First-principles data

Crystal & Case & Functional & Remark & Thermochemical threshold energy at 0 K [eV] \\
\hline
gas-phase dissociative ionization e⁻ + V(SMe)4 → V(SMe)3⁺ (rearranged) + SMe + 2 e⁻ & - & r2SCAN-D4//ωB97X-D3(BJ) & not checked against measurements & 9.82 \\
electron-attachment-induced dissociation of gaseous WOCl4(py) into WCl4(py) and a free O⁻ ion & py: pyridine & ωB97M-V//ωB97X-D3(BJ) & not checked against measurements & 4.07 \\
gas-phase dissociative electron attachment e⁻ + LaCp2Br → LaCp2 + Br⁻ & - & PBE0-D3(BJ)//ωB97X-D3(BJ) & not checked against measurements & 1.45 \\
gas-phase ion-pair formation e⁻ + SiCl3(NEt2) → SiCl3⁻ + NEt2⁺ (rearranged) + e⁻ & - & CCSD(T)//ωB97X-D3(BJ) & not checked against measurements & 6.46 \\
gas-phase dissociative electron attachment e⁻ + Si(CH2SiMe3)Cl3 → SiCl3 + CH2SiMe3⁻ & - & CCSD(T)//ωB97X-D3(BJ) & not checked against measurements & 3.19 \\
gas-phase dissociative electron attachment e⁻ + GeCpMe3 → GeCpMe2⁻ + CH3 & - & ωB97M-V//ωB97X-D3(BJ) & not checked against measurements & 1.64 \\
the gas-phase dissociative electron attachment e⁻ + GeEt2Cl2 → GeEtCl2⁻ + C2H5 & - & CCSD(T)//ωB97X-D3(BJ) & not checked against measurements & 0.44 \\
gas-phase dissociative electron attachment e⁻ + Cu(nacnac)(NCMe) → Cu(NCMe) + nacnac⁻ & NCMe: acetonitrile, nacnac: N,N'-dimethyl-2,4-pentanediiminato & ωB97M-V//ωB97X-D3(BJ) & not checked against measurements & 2.27 \\
gas-phase dissociative ionization e⁻ + Si(GeH3)(NMe2)3 → Si(NMe2)3⁺ + GeH3 + 2 e⁻ & - & PBE0-D3(BJ)//ωB97X-D3(BJ) & not checked against measurements & 8.11 \\
gas-phase dissociative ionization e⁻ + Pt(CO)3(py) → Pt(CO)2(py)⁺ + CO + 2 e⁻ & py: pyridine & PBE0-D3(BJ)//ωB97X-D3(BJ) & not checked against measurements & 7.81 \\
gas-phase dissociative ionization e⁻ + Cu(OH)(iPr-amd) → Cu(iPr-amd)⁺ + OH + 2 e⁻ & iPr-amd: N,N'-diisopropylacetamidinato & PBE0-D3(BJ)//ωB97X-D3(BJ) & not checked against measurements & 9.83 \\
dissociative electron ionisation of an isolated AsCl2(NiPr2) molecule into AsCl(NiPr2)⁺, atomic chlorine and 2 outgoing electrons & - & B2GP-PLYP-D3(BJ)//ωB97X-D3(BJ) & not checked against measurements & 9.73 \\